Simulation summary

compound & method & remark & result \\
\hline
zirconium trisulfide (001)/lead sulfide (110) & r2SCAN+rVV10 & - & work of interfacial separation 0.299 J/m2; shortest distance across the interface 3.42 Å; interfacial dipole 0.225 eV \\
yttrium monosilicide/aluminum arsenide (110) interface & r²SCAN & - & specific interface energy γi -0.387 J/m2 \\
gold(111)/BaMg2Bi2(0001) & r2SCAN+rVV10 & this method failed a lab check: work of separation & work of interfacial separation 1.39 J/m2 \\
Co2MnAl(110)/nickel monosilicide (001) & r2SCAN+rVV10 & - & work of interfacial separation 3.50 J/m2; shortest distance across the interface 2.17 Å; Φ(Co2MnAl) − Φ(NiSi) 0.211 eV \\